DFT results

| Crystal | Space group | Theory | Result |
|---|---|---|---|
| CNdRu₂Si | Cmcm | DFT-PBE | modulus of rigidity (G) 79 GPa; Young's modulus E 206 GPa |
| C₂CsFeO₆ | R-3 | DFT-HSE06 | mean atomic volume 14 Å3/atom |
| RbCuHgF6 | F-43m | DFT-HSE06 | maximum magnetic moment on an individual atom 1.27 μ_B; net magnetization 0.00 T; min(E_non-FM) − EFM -28 meV per magnetic atom |
| F₆ReV | R-3 | DFT-PBE | theoretical direct gap Eg^dir 0.64 eV |
| Cu2AsTe | Pmm2 | DFT-r2SCAN | density ρ 6.76 g/cm^3; E_compound − E_competing phases 142 meV atom⁻¹; cohesive energy 3.15 eV/atom; density of states at the Fermi energy 0.45 per eV per atom |
| CmBO₃ | Pnma | r²SCAN+rVV10 | mean atomic volume 11 Å3/atom |
| Ra2MnCl6 | P-3 | r²SCAN+U | E_f -2.5 eV/atom |
| H₆La₂Ni | P3m1 | DD-r²SCANH with spin-orbit coupling | smallest vertical gap relative to the band gap Eg, both from DD-r2SCANH 0.19 eV |